Simulation summary

## LaCu3P2 (lanthanum copper phosphide) [P-3m1]
LAK results
remark: doubtful: it includes the strain energy of another functional's geometry
E_f: -0.6 eV per atom

## TaNbAs2 [P3m1]
DFT (r2SCAN) results
E_f: 0.2 eV per atom

## W4NbMo5 intermetallic [P4/mmm]
DFT (LDA) results
remark: doubtful: it includes the strain energy of another functional's geometry
E_f: 0.0 eV per atom

## CsCdInCl6 (cesium cadmium indium chloride) [P312]
hybrid DFT (HSE06) results
remark: doubtful: it includes the strain energy of another functional's geometry
E_f: -1.5 eV per atom